DFT results

1. 4H-SiC with a nitrided SiO<sub>2</sub> dielectric on its polar faces, Si atom (bonded to 1 H at 1.46 Å, 2 O at 1.62 to 1.65 Å and 1 N at 1.72 Å; bonded to the added H; 1.8 Å into the amorphous SiO2 from the interface at the Si face (0001) of 4H-SiC) at an O vacancy with added 2 H (charge 0; 1.3 Å into the amorphous SiO2 from the interface at the Si face (0001) of 4H-SiC) in a stack: HSE06 ΔSCF (remark: atoms' shifts narrowly missed their lab check; one small model of the interface; the frozen core made Si's shifts 12% too large in test molecules) Si 2p BE shift vs. the same atom without the defect -0.58 eV
2. SiO<sub>2</sub>/Si(110) stack, Si atom (bonded to 2 O at 1.61 to 1.62 Å and 2 Si at 2.30 to 2.33 Å; bonded to the added O; 1.1 Å into the Si from the interface) at interstitial O (charge 0; 0.7 Å into the Si from the interface) in a stack: HSE06 ΔSCF (remark: atoms' shifts narrowly missed their lab check; one small model of the interface; the frozen core made Si's shifts 12% too large in test molecules) Si 2p core-level shift relative to the mean binding energy inside defect-free Si 1.14 eV